{"compound": "Al3Sr3Si2", "space_group": "Cmcm", "method": "r²SCAN", "interband ε2 (0.5 eV)": 14, "interband ε2 (0.75 eV)": 21, "interband ε2 (1 eV)": 23, "interband ε2 (1.25 eV)": 17, "interband ε2 (1.5 eV)": 14, "interband ε2 (2 eV)": 14}
{"compound": "AlPd6Sc2", "space_group": "R-3m", "method": "r²SCAN", "interband ε2 (3 eV)": 15, "interband ε2 (5 eV)": 5.9}
{"compound": "PdCa2As2", "space_group": "C2/m", "method": "r²SCAN", "interband ε2 (0.5 eV)": 1.6, "interband ε2 (0.75 eV)": 1.5, "interband ε2 (1 eV)": 8.0, "interband ε2 (1.25 eV)": 8.0, "interband ε2 (1.5 eV)": 11, "interband ε2 (2 eV)": 12}
{"compound": "Nb2Pd8Ge", "space_group": "Immm", "method": "r²SCAN", "interband ε2 (3 eV)": 22, "interband ε2 (5 eV)": 8.6}
{"compound": "V2YSi2", "space_group": "I4/mmm", "method": "r²SCAN", "interband ε2 (0.5 eV)": 41, "interband ε2 (0.75 eV)": 28, "interband ε2 (1 eV)": 22, "interband ε2 (1.25 eV)": 23, "interband ε2 (1.5 eV)": 28, "interband ε2 (2 eV)": 21}
{"compound": "Pt3MgCa2Ge4", "space_group": "P-4m2", "method": "r²SCAN", "interband ε2 (3 eV)": 6.1, "interband ε2 (5 eV)": 6.6}
{"compound": "Cu5Pd6S", "space_group": "Immm", "method": "r²SCAN", "interband ε2 (3 eV)": 11, "interband ε2 (5 eV)": 6.1}
{"compound": "Mn7C3", "space_group": "Pnma", "method": "r²SCAN", "interband ε2 (0.5 eV)": 56, "interband ε2 (0.75 eV)": 41, "interband ε2 (1 eV)": 32, "interband ε2 (1.25 eV)": 27, "interband ε2 (1.5 eV)": 24, "interband ε2 (2 eV)": 21}
{"compound": "Mg5Zn4Sn", "space_group": "P4/mmm", "method": "r²SCAN", "interband ε2 (0.5 eV)": 163, "interband ε2 (0.75 eV)": 74, "interband ε2 (1 eV)": 50, "interband ε2 (1.25 eV)": 24, "interband ε2 (1.5 eV)": 15, "interband ε2 (2 eV)": 13}
{"compound": "MgNi2P2", "space_group": "I4/mmm", "method": "r²SCAN", "interband ε2 (3 eV)": 16, "interband ε2 (5 eV)": 7.4}
{"compound": "Au2YSr", "space_group": "P4/mmm", "method": "r²SCAN", "interband ε2 (3 eV)": 10, "interband ε2 (5 eV)": 5.8}
{"compound": "Cu4Lu3Ge4", "space_group": "Immm", "method": "r²SCAN", "interband ε2 (0.5 eV)": 39, "interband ε2 (0.75 eV)": 23, "interband ε2 (1 eV)": 14, "interband ε2 (1.25 eV)": 14, "interband ε2 (1.5 eV)": 14, "interband ε2 (2 eV)": 18}
{"compound": "AgPtMgSc", "space_group": "F-43m", "method": "r²SCAN", "interband ε2 (3 eV)": 7.9, "interband ε2 (5 eV)": 6.3}
{"compound": "InAu4", "space_group": "Imma", "method": "r²SCAN", "interband ε2 (0.5 eV)": 66, "interband ε2 (0.75 eV)": 55, "interband ε2 (1 eV)": 43, "interband ε2 (1.25 eV)": 24, "interband ε2 (1.5 eV)": 20, "interband ε2 (2 eV)": 15}
{"compound": "SnY4AsS2", "space_group": "Imma", "method": "r²SCAN", "interband ε2 (0.5 eV)": 10, "interband ε2 (0.75 eV)": 7.1, "interband ε2 (1 eV)": 6.7, "interband ε2 (1.25 eV)": 9.0, "interband ε2 (1.5 eV)": 8.6, "interband ε2 (2 eV)": 8.0}
{"compound": "AuPtFe2", "space_group": "P4/mmm", "method": "r²SCAN", "interband ε2 (3 eV)": 13, "interband ε2 (5 eV)": 6.8}
{"compound": "Ga3Zn2Ba3", "space_group": "Cmcm", "method": "r²SCAN", "interband ε2 (0.5 eV)": 34, "interband ε2 (0.75 eV)": 27, "interband ε2 (1 eV)": 20, "interband ε2 (1.25 eV)": 20, "interband ε2 (1.5 eV)": 21, "interband ε2 (2 eV)": 17}
{"compound": "AgNiZr", "space_group": "P4/nmm", "method": "r²SCAN", "interband ε2 (0.5 eV)": 14, "interband ε2 (0.75 eV)": 10, "interband ε2 (1 eV)": 14, "interband ε2 (1.25 eV)": 17, "interband ε2 (1.5 eV)": 21, "interband ε2 (2 eV)": 22}
{"compound": "V2NbBaO8", "space_group": "P-3m1", "method": "r2SCAN+U", "interband ε2 (0.5 eV)": 5.6, "interband ε2 (0.75 eV)": 6.4, "interband ε2 (1 eV)": 4.1, "interband ε2 (1.25 eV)": 1.3, "interband ε2 (1.5 eV)": 0.42, "interband ε2 (2 eV)": 0.13}
{"compound": "Sn12Pd4La", "space_group": "Im-3", "method": "r²SCAN", "interband ε2 (3 eV)": 14, "interband ε2 (5 eV)": 4.9}
{"compound": "Pt6Sr2GeP", "space_group": "Pmmn", "method": "r²SCAN", "interband ε2 (3 eV)": 9.8, "interband ε2 (5 eV)": 5.7}
{"compound": "Pd5CdAl4", "space_group": "P4/mmm", "method": "r²SCAN", "interband ε2 (3 eV)": 6.9, "interband ε2 (5 eV)": 5.3}
{"compound": "Mg2Sc6C", "space_group": "Fm-3m", "method": "r²SCAN", "interband ε2 (3 eV)": 9.1, "interband ε2 (5 eV)": 5.0}
{"compound": "Ni16Ta6Ge7", "space_group": "Fm-3m", "method": "r²SCAN", "interband ε2 (0.5 eV)": 98, "interband ε2 (0.75 eV)": 61, "interband ε2 (1 eV)": 33, "interband ε2 (1.25 eV)": 23, "interband ε2 (1.5 eV)": 21, "interband ε2 (2 eV)": 26}
{"compound": "Al3Au4Zr", "space_group": "R-3m", "method": "r²SCAN", "interband ε2 (3 eV)": 14, "interband ε2 (5 eV)": 5.4}
{"compound": "Al3Ir2Ba", "space_group": "Cmcm", "method": "r²SCAN", "interband ε2 (0.5 eV)": 51, "interband ε2 (0.75 eV)": 52, "interband ε2 (1 eV)": 34, "interband ε2 (1.25 eV)": 29, "interband ε2 (1.5 eV)": 20, "interband ε2 (2 eV)": 11}
{"compound": "Ga3Ir2Sr4", "space_group": "C2/m", "method": "r²SCAN", "interband ε2 (0.5 eV)": 41, "interband ε2 (0.75 eV)": 31, "interband ε2 (1 eV)": 35, "interband ε2 (1.25 eV)": 24, "interband ε2 (1.5 eV)": 17, "interband ε2 (2 eV)": 11}
{"compound": "NiY", "space_group": "Cmcm", "method": "r²SCAN", "interband ε2 (3 eV)": 11, "interband ε2 (5 eV)": 5.0}
{"compound": "MgBi3Ba4O12", "space_group": "Im-3m", "method": "r²SCAN", "interband ε2 (0.5 eV)": 0.02, "interband ε2 (0.75 eV)": 0.44, "interband ε2 (1 eV)": 0.35, "interband ε2 (1.25 eV)": 0.11, "interband ε2 (1.5 eV)": 0.05, "interband ε2 (2 eV)": 0.60}
{"compound": "Ba2AgGa4Ge3", "space_group": "P-4m2", "method": "r²SCAN", "interband ε2 (3 eV)": 17, "interband ε2 (5 eV)": 6.0}
{"compound": "Ga3PtSr3Ge2", "space_group": "P-62m", "method": "r²SCAN", "interband ε2 (3 eV)": 12, "interband ε2 (5 eV)": 6.5}
{"compound": "Y2SnN", "space_group": "R-3m", "method": "r²SCAN", "interband ε2 (3 eV)": 9.0, "interband ε2 (5 eV)": 5.5}